First-principles data

[HSE06 on r²SCAN geometries] amorphous indium gallium zinc oxide with an atomic ratio of In:Ga:Zn = 1:3:2, Ga atom (bonded to 4 O; 2.82 Å from the defect) at interstitial H (charge +1; as a hydroxyl; nearest metals Zn at 2.4 Å, In at 2.5 Å, Zn at 2.6 Å, Ga at 2.8 Å and Zn at 3.5 Å) (remark: such values missed their lab check; a learned potential made the glass): C_Q (e²qQ/h) of ⁷¹Ga = 15.1 MHz
[PBEsol on r²SCAN+rVV10 geometries] free-standing wurtzite (P6_3mc) GaN(0001) slab with 7 cation layers, 2×2 surface cell, positive face with 3 OH⁻ added, negative face with 3 H⁺ added, 1 Sc replacing Ga per 35 Å² cell, located in the positive face's outermost cation layer (remark: the same calculation in r2SCAN+rVV10 missed its lab check): segregation energy from the film center, negative if favorable = -1.859 eV per Sc
[r²SCAN-D4/SMD//B3LYP-D4] OH⁻-mediated Si–Si scission of Si(OH)3-Si(GeH3)3 (a cluster representing SiGe) in aqueous medium, explicit solvation by 3 further H2O, 1 mol dm⁻³ etchant, by an associative mechanism (remark: this method missed its lab check): overall free-energy barrier ΔG‡ (25 °C, largest climb from the reactants or any earlier minimum) = 58.6 kJ mol⁻¹, log10 of the Eyring rate constant per bond (s⁻¹) at 25 °C and 1 M etchant = 2.5
[HSE] monoclinic gallium(III) oxide, (Si_{Ga}–Zn_{Ga}) defect complex, charge +1, spin 1/2, on the Ga site with 4 O at a mean 1.84 Å and the Ga site with 4 O at a mean 1.84 Å, about C1 symmetry, nucleus: Zn with 4 O at 1.88 to 2.02 Å, part of the defect, 2.02 Å from the atom with the most spin (remark: the isotropic part lacks core polarization): ⁶⁷Zn isotropic hyperfine interaction A_iso = -12.0 MHz, ⁶⁷Zn anisotropic hyperfine constant b (A∥ = a + 2b) = -1.13 MHz
[PBEsol ΔSCF on r²SCAN+rVV10 geometries] H-covered Ru(0001) (θ = 1 ML, fcc sites), surface Ru atom (bonded to 3 H and 9 Ru, and to N of the adsorbate; 0.2 Å above the adsorbate-free surface's top heavy atom) beside intact adsorbed (3-aminopropyl)triethoxysilane, θ = 0.63 nm⁻² (remark: its lab check passed, but had no case like this; at best metastable, as a reacted form is lower): Ru 3d5/2 BE (vs. EF, one-point calibration to experiment) = 279.99 eV, XPS chemical shift of Ru 3d5/2 from the substrate component = -0.01 eV
[RPBE on r²SCAN geometries] amorphous Ni60Nb40 with one Ni atom replaced by B, averaged over sites (remark: not checked against measurements; a learned potential made the glass; only 2 sites gave a value): substitution energy relative to bulk B and bulk Ni = -0.11 eV
[HSE06 on r²SCAN geometries] an extra In atom in amorphous TiO2, charge +3, mean over cells (remark: not checked against measurements; a learned potential made the glass; a lower path may be missing): Em for migration 10 Å away from the lowest-energy site = 3.04 eV
[r²SCAN on HSE06 geometries] hexagonal boron nitride, (Mg_{B}–Si_{B}) defect complex, at the measured lattice, charge +1, spin 1/2, about C1 symmetry, nucleus: N with 2 B at 1.43 to 1.44 Å and 1 Mg at 2.00 Å, with the most spin: CQ(¹⁴N) = 3.72 MHz, Voronoi atomic spin population ρ = 0.638 electrons